Calculated properties

r2SCAN run on K2BaAu4 (space group Pmma) finished: shear modulus = 12 GPa, modulus of elasticity = 31 GPa
r2SCAN run on TiTaS (space group P4/nmm) finished: shear modulus = 51 GPa, modulus of elasticity = 121 GPa
r2SCAN run on PtGe3O8 (space group C2/c) finished: shear modulus = 142 GPa, modulus of elasticity = 359 GPa
r2SCAN run on Hf3CN2 (space group Immm) finished: shear modulus = 191 GPa, modulus of elasticity = 463 GPa
r2SCAN run on LiHf2N3 (space group P-3m1) finished: shear modulus = 91 GPa, modulus of elasticity = 227 GPa
PBEsol run on Ba4Zr4Al14Te (space group P2/m) finished: shear modulus = 27 GPa, modulus of elasticity = 63 GPa
r2SCAN run on WCoB (space group Pnma) finished: shear modulus = 214 GPa, modulus of elasticity = 536 GPa
r2SCAN run on YTaN2 (space group Pnma) finished: shear modulus = 154 GPa, modulus of elasticity = 378 GPa